Calculated properties

GGA-PBE predicts that NaY2CuS4 (Cmcm) (remark: doubtful: it includes the strain energy of another functional's geometry) has a formation energy of -1.66 eV per atom.
AM05 gives CdHg₄Se₅ (I4̄m2, #119) (remark: doubtful: it includes the strain energy of another functional's geometry) a formation energy of -0.35 eV per atom.